First-principles data

1. baddeleyite-type hafnium dioxide, nearest-neighbor S_O–V_Hf pair, charge -1, spin 1/2, on the O site with 3 Hf at a mean 2.08 Å, about C1 symmetry, nucleus: O with 3 Hf at 2.05 to 2.10 Å, 2.76 Å from the atom with the most spin: DD-PBE0 on HSE06 geometries (remark: this charge is never the stable one) isotropic ¹⁷O hyperfine constant A_iso -6.98 MHz, ¹⁷O dipolar hyperfine coupling T (A∥ = a_iso + 2T) -1.96 MHz, ¹⁷O quadrupolar coupling constant CQ 1.50 MHz, spin density integrated over the atom's Voronoi cell 0.013 electrons